RuAl (CsCl prototype), Σ5 (310)[001] symmetric tilt GB, Mg on Al site, solute at the most compressed Al site of the GB, 1 atom per 0.84 nm² | DFT (r2SCAN) (remark: not checked against measurements) | ΔE_seg from a substitutional site in bulk RuAl (negative = attractive) -0.03 eV